Relaxed structures from a DFT study of Al on Zn's site near the interface of amorphous Al2O3 on amorphous InGaZn4O7

They can include metastable forms and reference structures, such as a clean host or a free molecule. Learned potentials proposed many of the starting structures, and made any amorphous part.

A periodic cell (Al53Ga11In11O155Zn43, net moment 1 μB), relaxed in HSE06:
273
Lattice="11 0 0 0 11 0 0 0 25.5228" pbc="T T T"
Al 3.611 1.328 0.029
Zn 3.552 4.365 0.061
Zn 0.554 1.325 0.183
O 5.499 3.862 0.167
O 8.558 7.743 0.172
Al 10.669 4.578 0.323
Zn 2.26 6.935 0.319
Zn 5.068 8.578 0.344
Zn 10.514 7.901 0.426
Ga 6.624 0.444 0.492
O 6.989 9.684 0.54
In 7.556 5.817 0.658
O 3.182 8.81 0.748
Zn 8.629 2.242 1.432
O 2.971 5.6 1.44
O 5.971 7.182 1.438
O 3.977 1.843 1.684
O 10.442 1.514 1.831
O 7.761 3.92 2.027
O 10.831 4.471 2.112
O 0.822 7.622 2.1
In 7.717 8.453 2.105
O 6.849 1.208 2.151
In 5.723 3.176 2.262
Zn 4.443 6.469 2.421
Zn 1.31 5.722 2.556
O 8.553 6.563 2.552
Zn 2.359 8.887 2.58
Zn 10.788 10.873 2.826
O 9.504 9.372 2.95
O 1.756 10.682 3.05
Ga 3.086 0.986 3.071
Zn 0.324 2.791 3.145
O 4.793 4.777 3.351
O 6.868 9.736 3.53
In 8.896 4.793 3.618
Zn 10.474 7.713 3.562
O 3.782 7.918 3.621
Al 6.349 0.645 3.811
O 2.173 2.453 3.801
O 4.571 0.194 3.863
O 6 2.405 4.258
Zn 5.337 8.857 4.429
O 1.853 5.538 4.463
Ga 8.645 10.045 4.567
O 10.18 3.366 4.696
In 3.245 3.956 4.74
O 10.249 0.177 4.792
Zn 5.75 5.627 4.83
O 0.855 8.4 4.898
O 9.892 6.331 5.007
Zn 2.552 7.38 5.08
O 7.562 0.439 5.194
O 7.579 4.986 5.294
Zn 0.933 10.315 5.347
O 6.318 7.329 5.471
Zn 4.257 0.403 5.778
In 0.296 4.854 5.781
O 8.848 8.671 5.762
Zn 9.524 1.664 5.885
Ga 8.099 6.862 5.864
O 4.675 4.512 6.082
O 2.415 0.216 6.218
In 6.515 3.161 6.161
O 5.164 9.717 6.157
In 10.66 7.945 6.632
O 1.837 3.634 6.654
O 3.232 7.768 6.846
Zn 6.672 10.827 6.897
O 5.384 1.445 7.004
Zn 1.585 1.696 7.045
O 8.203 2.327 7.153
Zn 5.292 8.122 7.209
O 0.551 6.194 7.442
O 0.677 9.531 7.442
Zn 2.707 9.588 7.511
O 10.76 1.522 7.586
O 8.728 6.941 7.692
Zn 4.737 5.073 7.962
O 6.327 4.033 8.169
Zn 2.342 6.783 8.23
Zn 9.715 2.862 8.544
Ga 2.003 3.862 8.531
O 5.619 6.755 8.501
O 6.798 9.71 8.457
Zn 4.263 1.19 8.578
Zn 0.026 10.885 8.658
Zn 7.017 2.353 8.816
Zn 7.352 5.641 8.807
O 2.593 2.146 8.891
O 3.841 10.31 8.916
Zn 10.292 5.717 8.991
O 3.165 5.141 9.106
In 8.337 8.538 9.124
O 8.826 4.471 9.335
O 0.449 4.028 9.453
O 9.521 10.142 9.716
O 2.348 7.774 9.833
O 5.696 1.411 9.942
O 8.586 2.051 10.09
Zn 5.727 10.253 10.1
O 1.189 10.985 10.248
O 10.466 7.138 10.284
O 7.556 7.101 10.391
Zn 5.547 7.274 10.376
In 2.867 9.628 10.698
Ga 8.581 0.382 10.844
In 2.158 1.709 10.977
Ga 8.443 3.686 11.112
Ga 1.11 7.278 11.066
Zn 3.49 5.113 11.234
O 4.779 8.843 11.224
Ga 5.419 2.478 11.403
O 6.624 3.897 11.358
Zn 0.433 4.409 11.415
Zn 10.805 9.985 11.402
O 7.186 10.408 11.395
O 3.719 3.191 11.505
Zn 8.992 6.971 11.725
O 3.493 0.327 11.823
O 9.614 4.941 11.847
O 4.966 6.154 11.936
O 1.22 8.827 12.047
O 1.733 5.789 12.057
O 9.813 0.434 12.187
O 0.746 2.66 12.175
O 9.42 8.657 12.66
Zn 6.481 5.301 12.781
O 8.47 2.64 12.899
Zn 4.746 7.859 12.971
Zn 7.763 9.589 13.042
O 5.637 1.639 13.141
Ga 10.199 1.985 13.138
Al 4.125 0.542 13.424
O 8.005 6.245 13.615
Zn 0.038 8.586 13.696
Zn 9.674 5.298 13.8
O 3.026 7.544 13.89
Al 2.026 6.082 14.041
Ga 7.124 2.425 14.123
Zn 4.315 3.259 14.084
O 6.346 8.334 14.106
Zn 1.575 2.694 14.159
O 2.734 4.437 14.24
O 0.242 6.677 14.244
O 3.194 1.667 14.294
O 6.189 4.07 14.343
O 4.233 9.994 14.341
O 0.192 1.263 14.449
O 10.543 3.749 14.4
O 7.219 10.64 14.624
O 1.247 9.639 14.848
Al 7.566 7.318 14.977
Al 2.864 8.93 14.953
Al 5.794 9.765 15.257
Al 0.37 0.006 15.573
O 7.798 1.888 15.778
O 9.028 7.832 15.854
Al 8.128 0.181 15.996
O 4.346 5.687 16.019
O 1.838 6.016 16.003
O 9.717 10.425 15.973
Al 10.764 3.781 16.116
Al 5.896 4.776 16.06
Al 0.204 6.71 16.066
O 4.592 3.243 16.166
Al 2.969 4.433 16.154
O 6.807 6.375 16.23
O 1.497 3.262 16.267
O 5.329 0.163 16.56
O 10.11 5.427 16.595
O 3.179 8.419 16.598
O 6.345 8.895 16.704
O 7.396 4.16 16.978
Al 9.727 8.963 16.974
O 0.909 0.542 17.075
Al 4.84 1.78 17.116
O 0.329 8.192 17.07
O 9.849 2.884 17.248
Al 3.496 6.489 17.405
Al 1.618 2.004 17.537
Al 7.962 2.543 17.528
Al 8.549 5.367 17.542
O 7.731 10.997 17.734
Al 6.409 7.451 17.793
Al 1.918 8.65 17.834
O 3.284 1.532 17.945
O 3.067 4.722 17.938
Al 6.073 10.237 17.977
O 6.166 2.337 18.21
O 5.008 6.563 18.439
O 7.769 6.59 18.567
O 2.404 7.189 18.625
O 9.48 9.426 18.674
O 2.207 10.03 18.846
O 1.089 2.938 18.931
O 8.788 1.892 19.081
Al 10.194 3.07 19.102
O 9.16 4.57 19.097
O 5.983 8.816 19.082
Al 8.932 0.133 19.239
O 5.078 0.125 19.32
Al 3.318 0.336 19.251
Al 2.504 4.18 19.49
Al 5.729 3.091 19.723
O 3.934 3.096 20.109
O 6.438 4.685 20.052
O 1.127 5.283 20.071
Al 8.168 5.618 20.147
Al 5.177 5.924 20.075
Al 9.995 8.499 20.068
O 0.721 8.404 20.155
O 10.661 0.246 20.269
Al 2.016 6.948 20.331
Al 1.168 10.14 20.424
O 9.319 6.991 20.463
O 3.561 5.563 20.636
Al 5.038 8.631 20.566
O 7.75 10.809 20.56
O 2.437 0.414 20.79
Al 6.095 0.335 20.851
O 10.521 3.019 20.942
O 3.31 8.317 20.971
O 5.894 2.056 21.146
O 5.845 7.145 21.188
Al 0.562 4.349 21.422
O 9.505 9.18 21.646
Al 10.732 1.419 21.673
O 5.291 9.978 21.651
Al 4.25 2.617 21.847
O 2.176 3.752 22.047
O 8.362 5.532 22.016
O 1.826 6.621 22.133
Al 9.017 7.28 22.185
Al 8.398 10.485 22.227
O 0.934 10.072 22.357
O 9.226 1.123 22.54
Al 3.272 5.317 22.506
Al 2.337 0.312 22.58
Al 2.971 8.05 22.735
O 3.947 1.138 22.775
O 4.702 4.063 22.82
O 1.057 1.611 22.931
O 6.829 0.309 23
O 10.776 4.804 22.958
O 7.624 7.904 23.009
Al 5.962 7.196 23.076
O 4.199 6.806 23.157
Al 8.943 4.572 23.335
O 10.426 7.48 23.262
O 7.545 3.365 23.408
Al 10.604 9.296 23.36
Al 5.056 10.545 23.375
O 3.246 9.83 23.468
Al 7.884 1.645 23.563
Al 0.805 6.344 23.644
Al 1.632 3.258 23.771
O 8.951 9.931 23.888
Al 6.027 4.2 24.007
O 2.271 5.081 24.09
O 5.736 8.842 24.068
O 6.515 5.863 24.217
O 1.923 7.856 24.198
Al 7.697 8.859 24.54
O 2.992 2.721 24.772
Al 2.106 9.554 24.983
O 5.032 0.384 25.075
O 0.373 3.153 25.092
O 9.064 4.747 25.109
O 0.288 9.526 25.066
O 7.971 1.462 25.293
O 0.343 6.143 25.419
O 2.169 0.301 25.483

A periodic cell (Al105Ga22In22O310Zn87, charge +1), relaxed in HSE06:
546
Lattice="11 11 0 -11 11 0 0 0 25.5228" pbc="T T T"
O 2.188 11.3 -0.001
Al -7.385 12.33 0.037
Al 3.623 12.339 0.041
Zn 3.564 15.381 0.036
Zn 3.58 4.348 0.078
Zn 0.552 1.337 0.187
Zn 2.355 6.886 0.224
O -2.421 7.756 0.181
Zn 0.572 12.329 0.171
O -5.467 14.874 0.182
O 5.506 14.868 0.163
O -2.441 18.759 0.169
Al -0.311 4.594 0.319
Zn -5.923 8.608 0.335
Al -0.313 15.584 0.334
Zn 2.245 17.959 0.343
Zn -0.453 7.909 0.433
Zn 5.098 8.617 0.372
Zn -0.481 18.909 0.416
O -3.993 9.704 0.534
Ga -4.365 11.461 0.488
Ga 6.65 11.491 0.5
O 6.997 9.719 0.573
In -3.422 5.841 0.659
O 3.197 8.791 0.747
In -3.426 16.824 0.653
O -7.802 8.829 0.761
O 2.99 5.602 1.44
O -4.992 7.215 1.426
O 5.995 7.175 1.437
Zn -2.356 13.266 1.416
Zn 8.627 13.287 1.422
O 2.996 16.611 1.423
O -7.019 12.867 1.69
O 3.962 12.85 1.701
O -0.55 1.549 1.844
O -0.552 12.541 1.827
O -3.229 3.99 2.046
O -0.154 4.497 2.106
O 0.796 7.642 2.117
In 7.755 8.439 2.103
In -3.278 8.485 2.102
O 6.877 12.361 2.106
O -3.206 14.925 2.055
O -0.133 15.473 2.125
O 0.87 18.605 2.1
O -4.149 12.22 2.152
In -5.248 14.186 2.268
In 5.718 14.19 2.251
Zn 4.462 6.481 2.415
Zn 4.456 17.525 2.377
Zn 1.314 5.766 2.521
O -2.379 17.554 2.535
O -2.386 6.629 2.598
Zn -8.634 8.9 2.594
Zn 2.35 8.883 2.565
Zn 1.366 16.706 2.57
Zn -0.255 10.887 2.799
Zn 10.778 10.894 2.827
O -1.446 20.363 2.93
O -1.517 9.404 2.961
O 1.685 10.667 3.047
Zn 0.323 2.822 3.148
O -9.24 10.699 3.061
Ga 3.059 11.945 3.053
Ga -7.914 12.002 3.065
Zn 0.355 13.788 3.144
O 4.875 15.872 3.293
O -6.191 15.787 3.356
O -4.143 9.756 3.533
In -2.093 4.836 3.632
Zn -0.564 7.72 3.555
O -7.195 7.936 3.619
O 3.769 7.9 3.614
O 6.954 9.566 3.62
In -2.05 15.804 3.629
Zn -0.499 18.702 3.551
O 2.18 2.476 3.798
O 4.409 11 3.844
Zn 6.305 11.639 3.85
Al -4.651 11.651 3.813
O 2.184 13.437 3.8
O -6.434 11.226 3.874
O -4.983 13.418 4.26
O 1.851 5.54 4.443
Zn -5.657 8.876 4.439
Zn 5.281 8.92 4.425
O 5.536 13.543 4.359
O 1.982 16.462 4.438
Ga 8.633 9.998 4.563
Ga -2.351 10.064 4.585
In 3.457 14.847 4.628
O -0.804 3.429 4.679
In 3.25 3.977 4.712
O -0.771 14.364 4.706
Zn -5.239 5.696 4.821
O -0.748 11.193 4.798
O 10.27 11.151 4.788
Zn -5.25 16.642 4.846
O 0.848 8.402 4.893
O 0.913 19.362 4.885
O -1.106 6.343 5.048
O -1.013 17.268 4.992
Zn 2.547 7.388 5.072
Zn 2.61 18.326 5.074
O -3.448 11.443 5.207
O -3.431 5.005 5.294
Zn -10.05 10.285 5.316
Zn 0.982 10.33 5.257
O 7.672 11.407 5.348
O -3.4 16.008 5.281
O 6.307 7.319 5.54
O -4.655 7.373 5.499
Zn 4.271 11.446 5.732
In 0.418 15.828 5.731
O -2.085 19.584 5.707
In 0.303 4.873 5.762
O -2.135 8.685 5.767
Zn -6.764 11.414 5.785
Ga -2.889 6.879 5.891
Zn 9.401 12.521 5.943
Zn -1.455 12.66 5.909
Ga -2.906 17.848 5.886
O -6.341 15.502 6.073
O 4.644 15.642 6.084
O -5.864 9.73 6.161
O 5.11 9.72 6.189
O -8.605 11.22 6.219
O 2.419 11.219 6.212
In -4.479 14.162 6.159
In 6.443 14.213 6.187
O 1.792 3.626 6.638
In -0.323 7.965 6.634
In -0.299 18.895 6.603
O 1.834 14.598 6.685
O 3.227 7.741 6.839
Zn -4.348 10.832 6.898
Zn 6.639 10.79 6.914
O 3.238 18.758 6.851
Zn 1.524 1.683 7.03
O 5.38 12.446 7.021
O -5.626 12.453 7.002
Zn 1.583 12.673 7.062
O -2.785 13.346 7.147
O 8.185 13.449 7.147
Zn 5.308 8.11 7.22
Zn -5.695 8.156 7.24
O 0.539 6.184 7.429
O 0.568 17.149 7.424
O 0.673 20.498 7.434
O 0.714 9.506 7.469
Zn -8.3 9.577 7.507
Zn 2.753 9.59 7.471
O -0.294 1.49 7.587
O -0.243 12.507 7.605
O -2.259 6.962 7.711
O -2.25 17.927 7.701
Zn 4.722 5.064 7.961
Zn 4.697 16.123 7.97
O -4.683 15.03 8.149
Zn 2.33 6.789 8.233
O 6.264 15.05 8.193
Zn 2.337 17.777 8.23
O -4.224 9.689 8.441
Zn -1.299 2.87 8.546
Ga 1.977 3.852 8.514
O 5.606 6.731 8.518
O -5.386 6.775 8.52
O 6.779 9.644 8.457
Ga 1.99 14.846 8.544
Zn -6.753 12.193 8.576
Zn 4.256 12.18 8.589
Zn -1.272 13.848 8.574
Zn 0.022 21.854 8.65
Zn 0.046 10.86 8.662
Zn -3.681 5.639 8.836
Zn -3.981 13.362 8.816
Zn 6.999 13.374 8.811
Zn -3.665 16.631 8.827
O -7.168 10.31 8.91
O 3.841 10.301 8.924
O -8.439 13.134 8.86
O 2.587 13.134 8.91
Zn -0.74 5.732 8.984
Zn -0.726 16.71 8.978
O 3.139 5.128 9.08
In 8.345 8.517 9.149
O 3.135 16.14 9.121
In -2.677 8.545 9.151
O -2.201 4.483 9.338
O -2.19 15.462 9.335
O 0.412 4.021 9.418
O 0.422 15.018 9.446
O -1.482 10.143 9.704
O 9.509 10.138 9.704
O 2.355 7.751 9.847
O 2.326 18.783 9.819
O -5.309 12.411 9.93
O 5.7 12.406 9.942
Zn 5.718 10.237 10.098
Zn -5.289 10.257 10.097
O -2.426 13.047 10.091
O 8.572 13.054 10.081
O -9.82 10.977 10.238
O -0.541 7.141 10.282
O 1.186 10.977 10.263
O -0.55 18.139 10.264
O -3.452 7.101 10.405
Zn -5.46 7.28 10.396
Zn 5.535 7.266 10.384
O -3.453 18.082 10.4
In -8.144 9.624 10.698
In 2.861 9.616 10.698
Ga -2.421 11.378 10.841
Ga 8.57 11.385 10.834
In -8.853 12.701 10.965
In 2.16 12.696 10.995
Ga -2.569 3.685 11.115
Ga 1.102 7.273 11.071
Ga -2.566 14.683 11.119
Ga 1.094 18.278 11.056
Zn 3.478 5.108 11.241
O -6.233 8.849 11.229
O 4.774 8.834 11.231
O -4.388 14.897 11.349
Zn 3.483 16.106 11.252
Zn 0.418 4.405 11.394
Zn -0.199 9.984 11.414
O -3.808 10.379 11.369
O 7.188 10.39 11.38
Ga -5.593 13.478 11.395
Ga 5.416 13.473 11.404
O 6.613 14.899 11.358
Zn 0.424 15.406 11.412
Zn -0.206 20.985 11.405
O -7.297 14.183 11.451
O 3.716 14.185 11.502
Zn -2.011 6.968 11.736
Zn -2.015 17.961 11.736
O -1.392 4.939 11.843
O -7.513 11.327 11.812
O 3.499 11.316 11.822
O -1.392 15.94 11.846
O 4.956 6.143 11.941
O -6.041 6.154 11.944
O 1.72 5.776 12.046
O 1.216 8.821 12.049
O 1.72 16.79 12.043
O 1.209 19.824 12.039
O 0.738 2.66 12.153
O -1.195 11.437 12.185
O 9.805 11.44 12.172
O 0.741 13.661 12.169
O -1.582 19.658 12.647
O -1.579 8.663 12.653
Zn -4.524 5.3 12.787
Zn -4.526 16.297 12.785
O -2.534 2.641 12.893
O -2.535 13.64 12.893
Zn -6.258 7.862 12.981
Zn 4.744 7.854 12.979
Zn -3.24 9.589 13.039
Zn 7.758 9.588 13.039
Ga -0.803 1.986 13.131
O -5.367 12.639 13.128
O 5.64 12.635 13.138
Ga -0.803 12.987 13.141
Al -6.879 11.54 13.415
Al 4.129 11.537 13.425
O -2.993 6.246 13.611
O -2.997 17.244 13.613
Zn 0.035 8.586 13.701
Zn 0.032 19.584 13.695
Zn -1.325 5.292 13.8
Zn -1.329 16.292 13.805
O 3.021 7.54 13.886
O 3.019 18.545 13.885
Al 2.021 6.078 14.042
Al 2.019 17.083 14.044
O -4.65 8.336 14.104
O 6.349 8.332 14.107
Ga -3.878 13.421 14.121
Ga 7.123 13.424 14.123
Zn -6.679 14.253 14.112
Zn 4.315 14.258 14.092
Zn 1.574 2.698 14.152
O 2.739 4.436 14.232
O 0.235 6.675 14.234
Zn 1.576 13.693 14.162
O 2.733 15.44 14.233
O 0.233 17.675 14.236
O -6.767 9.994 14.336
O 4.235 9.99 14.345
O -7.807 12.669 14.282
O 3.196 12.666 14.286
O -4.808 15.068 14.346
O 6.19 15.07 14.344
O 0.202 1.255 14.427
O -0.454 3.741 14.394
O 0.201 12.254 14.436
O -0.463 14.738 14.399
O -3.782 10.648 14.616
O 7.22 10.641 14.62
O 1.245 20.636 14.842
O 1.249 9.635 14.851
Al -3.43 7.319 14.977
Al -8.137 8.93 14.952
Al 2.865 8.924 14.954
Al -3.43 18.318 14.979
Al -5.205 9.77 15.257
Al 5.797 9.765 15.261
Al -10.627 11.007 15.564
Al 0.374 11.006 15.572
O -1.96 7.831 15.847
O -3.198 12.891 15.775
O 7.803 12.89 15.774
O -1.958 18.832 15.847
O 4.348 5.689 16.018
O 1.828 6.009 15.991
O -1.281 10.425 15.968
O 9.72 10.427 15.968
Al -2.869 11.183 15.992
Al 8.131 11.183 15.993
O 4.346 16.691 16.017
O 1.829 17.015 15.993
Al -0.234 3.78 16.113
Al 0.195 6.712 16.059
Al -0.235 14.781 16.116
Al -5.1 15.779 16.066
Al 5.896 15.778 16.062
Al 0.194 17.715 16.061
Al 2.964 4.443 16.153
O -4.19 6.377 16.229
O -6.404 14.244 16.172
O 4.593 14.246 16.167
Al 2.965 15.442 16.152
O -4.187 17.377 16.233
O 1.499 3.263 16.263
O 1.498 14.264 16.264
O -0.893 5.424 16.586
O -7.817 8.419 16.596
O 3.184 8.411 16.598
O -5.667 11.165 16.558
O 5.334 11.164 16.562
O -0.892 16.426 16.59
O -4.641 8.9 16.7
O 6.361 8.898 16.705
O -3.602 4.16 16.979
Al -1.268 8.965 16.972
O -3.601 15.16 16.984
Al -1.268 19.967 16.973
O 0.332 8.19 17.071
O -10.083 11.544 17.064
O 0.909 11.548 17.072
Al -6.155 12.782 17.123
Al 4.844 12.783 17.118
O 0.332 19.193 17.07
O -1.146 2.883 17.248
O -1.149 13.885 17.251
Al 3.513 6.494 17.412
Al 3.507 17.493 17.411
Al 1.622 2.005 17.533
Al -2.447 5.367 17.541
Al 1.622 13.007 17.537
Al -3.034 13.541 17.53
Al 7.966 13.542 17.528
Al -2.445 16.365 17.547
O -3.264 11.007 17.732
O 7.738 11.007 17.733
Al -4.582 7.455 17.793
Al 6.422 7.456 17.797
Al 1.922 8.648 17.835
Al 1.922 19.652 17.834
O 3.07 4.729 17.936
O -7.712 12.537 17.947
O 3.288 12.534 17.945
O 3.066 15.73 17.936
Al -4.919 10.241 17.974
Al 6.083 10.242 17.98
O -4.829 13.34 18.216
O 6.171 13.339 18.211
O -5.981 6.563 18.44
O 5.022 6.563 18.443
O -3.221 6.596 18.564
O 2.415 7.191 18.628
O -3.219 17.595 18.569
O 2.415 18.196 18.629
O -1.515 9.432 18.671
O -1.515 20.431 18.674
O -8.79 10.034 18.844
O 2.212 10.033 18.841
O 1.096 2.942 18.928
O 1.094 13.945 18.93
Al -0.8 3.075 19.103
O -1.831 4.575 19.096
O -5.013 8.82 19.08
O 5.992 8.819 19.083
O -2.207 12.897 19.087
O 8.794 12.899 19.086
Al -0.801 14.074 19.105
O -1.83 15.575 19.103
Al -2.06 11.138 19.24
Al 8.94 11.139 19.24
Al -7.677 11.337 19.249
Al 3.325 11.336 19.248
O -5.917 11.13 19.316
O 5.085 11.126 19.324
Al 2.509 4.181 19.485
Al 2.51 15.186 19.488
Al -5.262 14.101 19.726
Al 5.738 14.099 19.722
O -4.551 4.693 20.055
O 1.141 5.285 20.075
Al -2.821 5.624 20.146
Al -5.812 5.932 20.079
Al 5.19 5.934 20.083
Al -0.997 8.505 20.064
O -7.059 14.109 20.115
O 3.943 14.109 20.108
O -4.551 15.693 20.061
O 1.137 16.29 20.076
Al -0.998 19.505 20.069
O 0.729 8.408 20.153
Al -2.82 16.624 20.153
O 0.728 19.408 20.157
Al 2.029 6.951 20.333
O -0.331 11.249 20.27
O 10.672 11.251 20.267
Al 2.026 17.956 20.335
Al -9.824 10.144 20.424
Al 1.177 10.144 20.421
O -1.672 6.997 20.461
O -1.675 17.999 20.47
O 3.574 5.576 20.645
Al -5.955 8.64 20.568
Al 5.049 8.643 20.57
O -3.244 10.816 20.561
O 7.757 10.812 20.56
O 3.57 16.575 20.64
Al -4.9 11.343 20.84
O -8.554 11.419 20.79
O 2.444 11.419 20.787
O -0.464 3.026 20.945
Al 6.103 11.343 20.855
O -0.469 14.023 20.946
O -7.682 8.328 20.978
O 3.318 8.33 20.971
O -5.098 13.063 21.148
O 5.902 13.065 21.146
O -5.146 7.155 21.192
O 5.853 7.156 21.197
Al 0.574 4.356 21.428
Al 0.571 15.354 21.424
O -1.489 9.186 21.644
Al -0.253 1.424 21.67
O -5.699 9.991 21.651
O 5.303 9.986 21.661
Al -0.257 12.423 21.673
O -1.483 20.187 21.65
Al 4.258 13.628 21.846
Al -6.738 13.627 21.852
O -2.628 5.543 22.017
O 2.186 14.755 22.048
O -2.627 16.542 22.026
O 2.187 3.767 22.064
O 1.837 6.628 22.136
O 1.836 17.632 22.139
Al -1.976 7.293 22.181
Al -2.594 10.492 22.227
Al 8.407 10.492 22.227
Al -1.976 18.292 22.192
O -10.056 10.079 22.36
O 0.948 10.073 22.355
Al 3.286 5.333 22.513
O -1.765 12.13 22.54
O 9.239 12.129 22.53
Al 3.281 16.326 22.506
Al -8.652 11.318 22.577
Al 2.35 11.318 22.575
Al -8.02 8.058 22.743
Al 2.978 8.071 22.731
O -7.043 12.147 22.777
O 3.958 12.147 22.772
O -6.285 15.073 22.83
O 4.712 15.073 22.824
O 1.07 1.618 22.936
O 1.065 12.611 22.939
O -0.213 4.816 22.964
O -3.366 7.912 23.014
O 7.632 7.922 23.016
O -4.16 11.317 23.012
O 6.841 11.323 23
O -0.212 15.808 22.964
Al -5.028 7.206 23.079
Al 5.973 7.215 23.085
O -6.79 6.814 23.163
O 4.207 6.83 23.17
Al -2.049 4.587 23.338
O -0.571 7.491 23.265
Al -2.041 15.579 23.34
O -0.565 18.488 23.272
Al -0.383 9.306 23.363
Al -5.932 10.559 23.374
Al 5.07 10.566 23.383
O -3.441 14.375 23.412
O 7.558 14.378 23.41
Al -0.388 20.306 23.362
O -7.746 9.843 23.478
O 3.259 9.846 23.479
Al 0.804 6.359 23.636
Al -3.104 12.654 23.56
Al 7.903 12.657 23.553
Al 0.817 17.352 23.648
Al 1.648 3.263 23.776
Al 1.64 14.263 23.771
O -2.034 9.941 23.889
O 8.961 9.944 23.892
Al -4.955 15.211 24.008
Al 6.039 15.21 24.006
O 2.298 5.101 24.108
O -5.253 8.856 24.066
O 5.755 8.864 24.088
O 2.275 16.085 24.09
O -4.471 5.873 24.225
O 1.921 7.879 24.186
O -4.475 16.874 24.222
O 1.935 18.865 24.209
Al -3.285 8.869 24.541
Al 7.697 8.888 24.548
O -7.99 13.725 24.774
O 2.996 13.723 24.775
Al -8.885 9.566 24.99
Al 2.119 9.561 24.993
O 0.392 3.165 25.097
O -1.921 4.761 25.115
O 0.299 9.545 25.071
O -5.962 11.392 25.084
O 5.053 11.411 25.081
O 0.382 14.158 25.098
O -1.924 15.744 25.121
O 0.297 20.534 25.073
O -3.017 12.478 25.294
O 8.025 12.467 25.277
O 0.369 6.156 25.419
O 0.345 17.151 25.423
O -8.83 11.311 25.51
